| Compound | Symmetry | System | Method | Remark | Isotropic part of the zinc-67 hyperfine coupling [MHz] | Axial hyperfine parameter b(⁶⁷Zn) (where A∥ = a + 2b) [MHz] |
|---|---|---|---|---|---|---|
| wurtzite ZnO | P63mc | Li on Zn's site next to a vacancy of Zn, charge -1, spin 1, about C1 symmetry, nucleus: Zn with 4 O at 1.93 to 2.01 Å, 3.97 Å from the atom with the most spin | r²SCAN on HSE06 geometries | the isotropic part lacks core polarization | -9.03 | 1.26 |
| tetragonal rutile stannic oxide | - | Zn_Sn–H_i pair, charge 0, spin 1/2, about C1 symmetry, nucleus: Zn with 4 O at 1.95 to 2.18 Å, part of the defect, 2.35 Å from the atom with the most spin | PBEsol on HSE06 geometries | the isotropic part lacks core polarization | -5.33 | 0.10 |
| rutile (titania) | - | Zn_Ti center, charge -1, spin 1/2, about Cs symmetry, nucleus: Zn with 6 O at 2.05 to 2.11 Å, part of the defect, 2.11 Å from the atom with the most spin | PBEsol on HSE06 geometries | this charge is never the stable one; the isotropic part lacks core polarization | -10.3 | -0.57 |